{"formula": "1.85 at.% N-substituted Si (Fd-3m, impurity density 9.2×10²⁰ cm⁻³)", "case": "periodic doping, neutral charge state, lattice vectors held at pristine r2SCAN values, 3m symmetry at the dopant", "xc": "r²SCAN", "remark": "another form is close in energy, and other methods may prefer it", "average linear lattice strain if the cell were allowed to relax [%]": -0.516, "relative change in lattice parameter per unit dopant concentration [Å3]": -5.62}
{"formula": "bulk SiGe (F-43m) in which 1.56% of the germanium sites are occupied by boron (impurity density 3.7×10²⁰ cm⁻³)", "case": "chemically ordered alloy, periodic neutral impurities, r2SCAN lattice of the undoped host", "xc": "r²SCAN", "remark": "not checked against measurements", "average linear lattice strain if the cell were allowed to relax [%]": -0.263, "relative change in lattice parameter per unit dopant concentration [Å3]": -7.18, "calculated strain-induced band-gap shift (dopant lattice strain only) [eV]": -0.012}
{"formula": "MoSe2 (2H polytype, P63/mmc) containing 6.7×10²⁰ Nb atoms per cm³ on 4.17% of its Mo lattice sites", "case": "layered crystal in bulk form, ordered neutral dopants, lattice vectors from the r2SCAN+rVV10-relaxed undoped crystal", "xc": "r²SCAN+rVV10", "remark": "not checked against measurements; rough, as the carriers share unlike valleys", "average linear lattice strain if the cell were allowed to relax [%]": -0.024, "relative change in lattice parameter c on relaxing the cell [%]": -0.731, "lattice strain perpendicular to the c axis upon cell relaxation [%]": 0.330, "relative change in lattice parameter per unit dopant concentration [Å3]": -0.36, "calculated strain-induced band-gap shift (dopant lattice strain only) [eV]": -0.042}
{"formula": "SnO2 (P42/mnm) with W on 6.25% of the Sn sites (1.7×10²¹ cm⁻³)", "case": "periodic array of neutral dopants, at the undoped r2SCAN lattice", "xc": "r²SCAN", "remark": "not checked against measurements", "average linear lattice strain if the cell were allowed to relax [%]": 0.103, "relative change in lattice parameter c on relaxing the cell [%]": 0.349, "lattice strain perpendicular to the c axis upon cell relaxation [%]": -0.020, "relative change in lattice parameter per unit dopant concentration [Å3]": 0.60, "calculated strain-induced band-gap shift (dopant lattice strain only) [eV]": -0.046}
{"formula": "3C-SiC crystal (F-43m) with 1.8×10²¹ nitrogen atoms per cubic centimeter incorporated on 3.7% of its carbon sites", "case": "periodic dopants in the neutral charge state, lattice vectors of the r2SCAN-relaxed undoped host", "xc": "r²SCAN", "remark": "not checked against measurements", "average linear lattice strain if the cell were allowed to relax [%]": -0.174, "relative change in lattice parameter per unit dopant concentration [Å3]": -0.97, "calculated strain-induced band-gap shift (dopant lattice strain only) [eV]": -0.003}
{"formula": "GaN (P63mc) with O on 2.08% of the N sites (9.2×10²⁰ cm⁻³)", "case": "periodic array of neutral dopants, at the undoped r2SCAN lattice", "xc": "r²SCAN", "remark": "not checked against measurements", "average linear lattice strain if the cell were allowed to relax [%]": 0.162, "relative change in lattice parameter c on relaxing the cell [%]": 0.223, "lattice strain perpendicular to the c axis upon cell relaxation [%]": 0.132, "relative change in lattice parameter per unit dopant concentration [Å3]": 1.77, "calculated strain-induced band-gap shift (dopant lattice strain only) [eV]": -0.036}
{"formula": "InGaZnO4 in the R3m structure with 25% Hf occupancy of the In positions (dopant density 3.1×10²¹ cm⁻³)", "case": "crystal with Ga and Zn segregated by layer, superlattice of neutral dopant atoms, dopant-free r2SCAN cell parameters", "xc": "r²SCAN", "remark": "not checked against measurements", "average linear lattice strain if the cell were allowed to relax [%]": 0.374, "relative change in lattice parameter c on relaxing the cell [%]": 0.450, "lattice strain perpendicular to the c axis upon cell relaxation [%]": 0.336, "relative change in lattice parameter per unit dopant concentration [Å3]": 1.22, "calculated strain-induced band-gap shift (dopant lattice strain only) [eV]": -0.045}
{"formula": "SnO2 (P42/mnm) with H on 1.04% of the O sites (5.7×10²⁰ cm⁻³)", "case": "periodic array of neutral dopants, at the undoped r2SCAN lattice", "xc": "r²SCAN", "remark": "not checked against measurements", "average linear lattice strain if the cell were allowed to relax [%]": 0.135, "relative change in lattice parameter c on relaxing the cell [%]": 0.183, "lattice strain perpendicular to the c axis upon cell relaxation [%]": 0.110, "relative change in lattice parameter per unit dopant concentration [Å3]": 2.34, "calculated strain-induced band-gap shift (dopant lattice strain only) [eV]": -0.049}
{"formula": "SiGe (F-43m) with N on 3.7% of the Ge sites (8.7×10²⁰ cm⁻³)", "case": "ordered alloy, periodic array of neutral dopants, at the undoped r2SCAN lattice, site symmetry 3m", "xc": "r²SCAN", "remark": "not checked against measurements; another form is close in energy, and other methods may prefer it", "average linear lattice strain if the cell were allowed to relax [%]": -0.528, "relative change in lattice parameter per unit dopant concentration [Å3]": -6.08, "calculated strain-induced band-gap shift (dopant lattice strain only) [eV]": -0.024}
{"formula": "Si3Ge in the P-4m2 structure with 12.5% Bi occupancy of the Ge sublattice (1.5×10²¹ cm⁻³)", "case": "chemically ordered alloy, periodic neutral impurities, r2SCAN lattice of the undoped host", "xc": "r²SCAN", "remark": "not checked against measurements; rough, as the carriers share unlike valleys", "average linear lattice strain if the cell were allowed to relax [%]": 0.612, "relative change in lattice parameter c on relaxing the cell [%]": 0.764, "lattice strain perpendicular to the c axis upon cell relaxation [%]": 0.536, "relative change in lattice parameter per unit dopant concentration [Å3]": 4.06, "calculated strain-induced band-gap shift (dopant lattice strain only) [eV]": 0.029}
{"formula": "SiGe (F-43m) with Bi on 3.12% of the Ge sites (7.3×10²⁰ cm⁻³)", "case": "ordered alloy, periodic array of neutral dopants, at the undoped r2SCAN lattice", "xc": "r²SCAN", "remark": "not checked against measurements", "average linear lattice strain if the cell were allowed to relax [%]": 0.323, "relative change in lattice parameter per unit dopant concentration [Å3]": 4.41, "calculated strain-induced band-gap shift (dopant lattice strain only) [eV]": 0.015}
{"formula": "ZnO (space group P63mc) with 1.39% F occupancy of the O sites (5.9×10²⁰ F atoms per cm³)", "case": "periodic dopants in the neutral charge state, lattice vectors of the r2SCAN-relaxed undoped host", "xc": "r²SCAN", "remark": "not checked against measurements", "average linear lattice strain if the cell were allowed to relax [%]": 0.136, "relative change in lattice parameter c on relaxing the cell [%]": 0.176, "lattice strain perpendicular to the c axis upon cell relaxation [%]": 0.116, "relative change in lattice parameter per unit dopant concentration [Å3]": 2.31, "calculated strain-induced band-gap shift (dopant lattice strain only) [eV]": -0.007}
{"formula": "0.781 at.% As-substituted Si (Fd-3m, impurity density 3.9×10²⁰ cm⁻³)", "case": "periodic dopants in the neutral charge state, lattice vectors of the r2SCAN-relaxed undoped host", "xc": "r²SCAN", "average linear lattice strain if the cell were allowed to relax [%]": -0.001, "relative change in lattice parameter per unit dopant concentration [Å3]": -0.03}
{"formula": "SnO2 (P42/mnm) with Zr on 2.08% of the Sn sites (5.7×10²⁰ cm⁻³)", "case": "periodic array of neutral dopants, at the undoped r2SCAN lattice", "xc": "r²SCAN", "remark": "not checked against measurements", "average linear lattice strain if the cell were allowed to relax [%]": 0.050, "relative change in lattice parameter c on relaxing the cell [%]": 0.044, "lattice strain perpendicular to the c axis upon cell relaxation [%]": 0.052, "relative change in lattice parameter per unit dopant concentration [Å3]": 0.86, "calculated strain-induced band-gap shift (dopant lattice strain only) [eV]": -0.017}
{"formula": "heavily gallium-doped ZnO (P63mc, 2.78% of the zinc replaced, 1.2×10²¹ dopant atoms/cm³)", "case": "periodic dopants in the neutral charge state, lattice vectors of the r2SCAN-relaxed undoped host", "xc": "r²SCAN", "remark": "not checked against measurements", "average linear lattice strain if the cell were allowed to relax [%]": 0.105, "relative change in lattice parameter c on relaxing the cell [%]": 0.194, "lattice strain perpendicular to the c axis upon cell relaxation [%]": 0.061, "relative change in lattice parameter per unit dopant concentration [Å3]": 0.90, "calculated strain-induced band-gap shift (dopant lattice strain only) [eV]": -0.006}
{"formula": "bulk SiGe (F-43m) in which 3.7% of the silicon sites are occupied by antimony (impurity density 8.7×10²⁰ cm⁻³)", "case": "chemically ordered alloy, periodic neutral impurities, r2SCAN lattice of the undoped host", "xc": "r²SCAN", "remark": "not checked against measurements", "average linear lattice strain if the cell were allowed to relax [%]": 0.324, "relative change in lattice parameter per unit dopant concentration [Å3]": 3.73, "calculated strain-induced band-gap shift (dopant lattice strain only) [eV]": 0.015}
{"formula": "SnO2 (P42/mnm) with a substitutional hydrogen concentration of 1.1×10²¹ cm⁻³ (2.08% of the oxygen positions)", "case": "periodic dopants in the neutral charge state, lattice vectors of the r2SCAN-relaxed undoped host", "xc": "r²SCAN", "remark": "not checked against measurements", "average linear lattice strain if the cell were allowed to relax [%]": 0.254, "relative change in lattice parameter c on relaxing the cell [%]": 0.344, "lattice strain perpendicular to the c axis upon cell relaxation [%]": 0.209, "relative change in lattice parameter per unit dopant concentration [Å3]": 2.21, "calculated strain-induced band-gap shift (dopant lattice strain only) [eV]": -0.092}
{"formula": "germanium-doped 3C-SiC (F-43m) with [Ge_C] = 7.6×10²⁰ cm⁻³ (1.56% of that sublattice)", "case": "periodic dopants in the neutral charge state, lattice vectors of the r2SCAN-relaxed undoped host", "xc": "r²SCAN", "remark": "not checked against measurements", "average linear lattice strain if the cell were allowed to relax [%]": 0.428, "relative change in lattice parameter per unit dopant concentration [Å3]": 5.66, "calculated strain-induced band-gap shift (dopant lattice strain only) [eV]": 0.008}
{"formula": "3C-SiC (F-43m) with B on 0.926% of the Si sites (4.5×10²⁰ cm⁻³)", "case": "periodic array of neutral dopants, at the undoped r2SCAN lattice", "xc": "r²SCAN", "remark": "not checked against measurements", "average linear lattice strain if the cell were allowed to relax [%]": -0.093, "relative change in lattice parameter per unit dopant concentration [Å3]": -2.08, "calculated strain-induced band-gap shift (dopant lattice strain only) [eV]": -0.002}
{"formula": "Te-doped Si3Ge (P-4m2, 2.08% of Si sites substituted, 7.5×10²⁰ cm⁻³)", "case": "ordered alloy, periodic array of neutral dopants, site beside 2 Si and 2 Ge, at the undoped r2SCAN lattice, site symmetry mm2", "xc": "r²SCAN", "remark": "not checked against measurements; another form is close in energy, and other methods may prefer it; rough, as the carriers share unlike valleys", "average linear lattice strain if the cell were allowed to relax [%]": 0.300, "relative change in lattice parameter c on relaxing the cell [%]": 0.368, "lattice strain perpendicular to the c axis upon cell relaxation [%]": 0.266, "relative change in lattice parameter per unit dopant concentration [Å3]": 3.98, "calculated strain-induced band-gap shift (dopant lattice strain only) [eV]": 0.015}
{"formula": "2H-WSe2 (P63/mmc) with Ta on 3.12% of the W sites (5.0×10²⁰ cm⁻³)", "case": "bulk layered crystal, periodic array of neutral dopants, at the undoped r2SCAN+rVV10 lattice", "xc": "r²SCAN+rVV10", "remark": "not checked against measurements; rough, as the carriers share unlike valleys", "average linear lattice strain if the cell were allowed to relax [%]": -0.020, "relative change in lattice parameter c on relaxing the cell [%]": -0.506, "lattice strain perpendicular to the c axis upon cell relaxation [%]": 0.223, "relative change in lattice parameter per unit dopant concentration [Å3]": -0.40, "calculated strain-induced band-gap shift (dopant lattice strain only) [eV]": -0.026}
{"formula": "InAs (F-43m) with Ge on 3.12% of the In sites (5.6×10²⁰ cm⁻³)", "case": "periodic array of neutral dopants, at the undoped r2SCAN+rVV10 lattice", "xc": "r²SCAN", "remark": "not checked against measurements; rough, as the carriers share unlike valleys", "average linear lattice strain if the cell were allowed to relax [%]": -0.049, "relative change in lattice parameter per unit dopant concentration [Å3]": -0.89, "calculated strain-induced band-gap shift (dopant lattice strain only) [eV]": 0.008}
{"formula": "R3m InGaZnO4 with Ca substituted for 6.25% of the Zn atoms (7.7×10²⁰ cm⁻³)", "case": "crystal with Ga and Zn segregated by layer, superlattice of neutral dopant atoms, dopant-free r2SCAN cell parameters", "xc": "r²SCAN", "remark": "not checked against measurements", "average linear lattice strain if the cell were allowed to relax [%]": 0.226, "relative change in lattice parameter c on relaxing the cell [%]": 0.368, "lattice strain perpendicular to the c axis upon cell relaxation [%]": 0.155, "relative change in lattice parameter per unit dopant concentration [Å3]": 2.95, "calculated strain-induced band-gap shift (dopant lattice strain only) [eV]": -0.030}
{"formula": "2H-WS2 (P63/mmc) with As on 1% of the S sites (3.7×10²⁰ cm⁻³)", "case": "bulk layered crystal, periodic array of neutral dopants, at the undoped r2SCAN+rVV10 lattice", "xc": "r²SCAN+rVV10", "remark": "not checked against measurements", "average linear lattice strain if the cell were allowed to relax [%]": -0.049, "relative change in lattice parameter c on relaxing the cell [%]": -0.380, "lattice strain perpendicular to the c axis upon cell relaxation [%]": 0.116, "relative change in lattice parameter per unit dopant concentration [Å3]": -1.34, "calculated strain-induced band-gap shift (dopant lattice strain only) [eV]": -0.021}
{"formula": "tellurium-doped 3C-SiC (F-43m) with [Te_Si] = 4.5×10²⁰ cm⁻³ (0.926% of that sublattice)", "case": "periodic dopants in the neutral charge state, lattice vectors of the r2SCAN-relaxed undoped host", "xc": "r²SCAN", "remark": "not checked against measurements", "average linear lattice strain if the cell were allowed to relax [%]": 0.117, "relative change in lattice parameter per unit dopant concentration [Å3]": 2.61, "calculated strain-induced band-gap shift (dopant lattice strain only) [eV]": 0.002}
{"formula": "InAs (F-43m) with Mg on 6.25% of the In sites (1.1×10²¹ cm⁻³)", "case": "periodic array of neutral dopants, at the undoped r2SCAN+rVV10 lattice", "xc": "r²SCAN", "remark": "not checked against measurements", "average linear lattice strain if the cell were allowed to relax [%]": -0.168, "relative change in lattice parameter per unit dopant concentration [Å3]": -1.51, "calculated strain-induced band-gap shift (dopant lattice strain only) [eV]": 0.028}
{"formula": "bulk SiGe (F-43m) in which 3.7% of the silicon sites are occupied by bismuth (impurity density 8.7×10²⁰ cm⁻³)", "case": "chemically ordered alloy, periodic neutral impurities, r2SCAN lattice of the undoped host", "xc": "r²SCAN", "remark": "not checked against measurements", "average linear lattice strain if the cell were allowed to relax [%]": 0.468, "relative change in lattice parameter per unit dopant concentration [Å3]": 5.39, "calculated strain-induced band-gap shift (dopant lattice strain only) [eV]": 0.022}
{"formula": "germanium-doped 3C-SiC (F-43m) with [Ge_Si] = 7.6×10²⁰ cm⁻³ (1.56% of that sublattice)", "case": "periodic dopants in the neutral charge state, lattice vectors of the r2SCAN-relaxed undoped host", "xc": "r²SCAN", "remark": "not checked against measurements", "average linear lattice strain if the cell were allowed to relax [%]": 0.078, "relative change in lattice parameter per unit dopant concentration [Å3]": 1.03, "calculated strain-induced band-gap shift (dopant lattice strain only) [eV]": 0.002}
{"formula": "bulk InAs (F-43m) in which 3.7% of the indium sites are occupied by zinc (impurity density 6.6×10²⁰ cm⁻³)", "case": "neutral dopant superlattice, r2SCAN+rVV10 cell parameters of the undoped host", "xc": "r²SCAN", "remark": "not checked against measurements", "average linear lattice strain if the cell were allowed to relax [%]": -0.303, "relative change in lattice parameter per unit dopant concentration [Å3]": -4.60, "calculated strain-induced band-gap shift (dopant lattice strain only) [eV]": 0.050}
{"formula": "2H-MoS2 (P63/mmc) with V on 4.17% of the Mo sites (7.7×10²⁰ cm⁻³)", "case": "bulk layered crystal, periodic array of neutral dopants, at the undoped r2SCAN+rVV10 lattice", "xc": "r²SCAN+rVV10", "remark": "not checked against measurements", "average linear lattice strain if the cell were allowed to relax [%]": -0.219, "relative change in lattice parameter c on relaxing the cell [%]": -0.890, "lattice strain perpendicular to the c axis upon cell relaxation [%]": 0.116, "relative change in lattice parameter per unit dopant concentration [Å3]": -2.85, "calculated strain-induced band-gap shift (dopant lattice strain only) [eV]": -0.050}
{"formula": "niobium-doped In2O3 (Ia-3) with [Nb_In] = 1.9×10²¹ cm⁻³ (6.25% of that sublattice)", "case": "periodic array of neutral dopants, site beside 6 O, at the undoped r2SCAN lattice, site symmetry 2", "xc": "r²SCAN", "remark": "not checked against measurements; another form is close in energy, and other methods may prefer it", "average linear lattice strain if the cell were allowed to relax [%]": 0.224, "relative change in lattice parameter per unit dopant concentration [Å3]": 1.17, "calculated strain-induced band-gap shift (dopant lattice strain only) [eV]": -0.038}
{"formula": "bulk InP (F-43m) in which 3.12% of the indium sites are occupied by cadmium (impurity density 6.1×10²⁰ cm⁻³)", "case": "neutral dopant superlattice, r2SCAN+rVV10 cell parameters of the undoped host", "xc": "r²SCAN", "remark": "not checked against measurements", "average linear lattice strain if the cell were allowed to relax [%]": -0.030, "relative change in lattice parameter per unit dopant concentration [Å3]": -0.49, "calculated strain-induced band-gap shift (dopant lattice strain only) [eV]": 0.005}